First-principles data

[hybrid DFT (HSE06)] NaSrInF6 (#149), at a pressure of 10 GPa: computed VBM–CBM gap = 8.02 eV
[hybrid DFT (HSE06)] Sn3TeSeI2 (#8): heat of formation = -0.44 eV/atom
[DFT-LDA] gamma-molybdenum monocarbide, +3% equibiaxial strain in (10-10) (remark: without LO-TO splitting): highest-frequency Γ mode without LO–TO splitting = 582 cm-1
[PBE0-1/3] MgAl2SnO6 (#146), +0.5% equibiaxial strain in (0001): computed minimum direct energy gap = 6.736 eV
[DFT (r2SCAN)] LaMg6In2 (#123): heat of formation = -0.24 eV/atom
[DFT (PBEsol)] Ti3VC2P2 (#156): K0 = 210 GPa
[optB86b-vdW] YFe2Zn (#160): density of electronic states g(E) within roughly 0.2 eV on either side of the Fermi level = 0.776 states/eV per atom, average Fermi velocity = 2.257 10⁵ m/s, spin polarization near EF = -5.34 %, max. atomic spin moment ms = 1.388 μB
[optB88-vdW] Zn2PbO4 (#65): mean atomic volume = 13.2 Å^3/atom
[DFT (PBEsol)] V2Ag3Zn (#123), using the V2Pt3Zn cell parameters: density of electronic states g(E) within roughly 0.2 eV on either side of the Fermi level = 0.934 states/eV per atom, directionally averaged bare plasma frequency = 5.462 eV, ħω_p,ab = 6.141 eV, c-axis Drude plasma frequency = 3.753 eV, ρ × λ (directional average) = 7.611 10⁻¹⁶ Ω m², resistivity–mean free path product in the basal plane = 5.898 10⁻¹⁶ Ω m²
[r2SCAN+SOC] YCuP (#189): density of electronic states g(E) within roughly 0.2 eV on either side of the Fermi level = 0.791 states/eV per atom
[hybrid DFT (HSE06)] ordered Ga0.5Al0.5Sb (#31): computed VBM–CBM gap = 1.08 eV
[DFT-LDA] Pb2CdSnTe4 (#160): heat of formation = -0.31 eV/atom
[MS0] Pt3Pd2 (#164): mean atomic volume = 14.6 Å^3/atom
[PET-OMAD-S (machine-learned potential)] K2CdSiSe4 (#121) (remark: without LO-TO splitting): highest-frequency Γ mode without LO–TO splitting = 393 cm-1
[SCAN] MgYPt2 (#225): computed VBM–CBM gap = 0.00 eV
[mBEEF] Cu2MgSiSe2Te2 (#5): directionally averaged hole effective mass (harmonic mean) = 0.386 m_e